DFT results

## Sr4Nb2O9 [P6_3/m, no. 176], Nb 3d5/2 XPS peak
DFT-HSE06 results
binding energy E_B (E_VBM = 0): 202.74 eV

## 2H-CuAlO2, Cu 2p3/2 XPS peak
DFT-HSE06 results
binding energy E_B (E_VBM = 0): 929.63 eV

## Hf2ZrN4 [Cmcm, no. 63], Zr 3d XPS peak, reference: zirconium, in space group 194
DFT-r2SCAN results
binding energy E_B (E_VBM = 0): 180.10 eV
chemical shift of the core level: 1.30 eV
core-level shift in the initial-state approximation: 0.12 eV
core-hole screening contribution to the binding energy shift: 1.17 eV

## BaLa2PtO5 [P4/mbm, no. 127], Pt 4f XPS peak, reference: platinum, in space group 225
DFT-r2SCAN results
binding energy E_B (E_VBM = 0): 72.39 eV
chemical shift of the core level: 1.32 eV
core-level shift in the initial-state approximation: -0.53 eV
core-hole screening contribution to the binding energy shift: 1.85 eV

## Sr6Rh5O15 [R32, no. 155], Sr 3d XPS peak, reference: strontium, in space group 225
DFT-r2SCAN results
binding energy E_B (E_VBM = 0): 132.47 eV
chemical shift of the core level: -1.73 eV
core-level shift in the initial-state approximation: -3.10 eV
core-hole screening contribution to the binding energy shift: 1.37 eV

## orthorhombic perovskite ScCrO3, Sc 2p XPS peak, reference: scandium, in space group 194
DFT-r2SCAN results
binding energy E_B (E_VBM = 0): 399.92 eV
chemical shift of the core level: 1.62 eV
core-level shift in the initial-state approximation: -0.47 eV
core-hole screening contribution to the binding energy shift: 2.09 eV

## Sr4Ti3O10 [I4/mmm, no. 139], O 1s XPS peak, reference: IrO2, in space group 136
DFT-r2SCAN results
binding energy E_B (E_VBM = 0): 527.75 eV
chemical shift of the core level: -2.25 eV
core-level shift in the initial-state approximation: -3.46 eV
core-hole screening contribution to the binding energy shift: 1.22 eV

## Ag2MgSnS4 [I-4, no. 82], Sn 3d5/2 XPS peak
DFT-HSE06 results
binding energy E_B (E_VBM = 0): 482.84 eV

## Ta2Ni3S8 [Pbam, no. 55], S 2p3/2 XPS peak
DFT-HSE06 results
binding energy E_B (E_VBM = 0): 160.57 eV

## 1T-HfSe2 [P-3m1, no. 164], Hf 4f XPS peak, reference: hafnium, in space group 194
DFT-r2SCAN results
binding energy E_B (E_VBM = 0): 15.70 eV
chemical shift of the core level: 1.50 eV
core-level shift in the initial-state approximation: 0.74 eV
core-hole screening contribution to the binding energy shift: 0.77 eV

## CuPt-ordered InGaP2 [R3m, no. 160], P 2p XPS peak, reference: CoP, in space group 62
DFT-r2SCAN results
binding energy E_B (E_VBM = 0): 127.89 eV
chemical shift of the core level: -1.61 eV
core-level shift in the initial-state approximation: -1.98 eV
core-hole screening contribution to the binding energy shift: 0.37 eV

## Ba3WO6 [Fm-3m, no. 225], W 4f XPS peak, reference: tungsten, in space group 229
DFT-r2SCAN results
binding energy E_B (E_VBM = 0): 32.91 eV
chemical shift of the core level: 1.51 eV
core-level shift in the initial-state approximation: -0.09 eV
core-hole screening contribution to the binding energy shift: 1.60 eV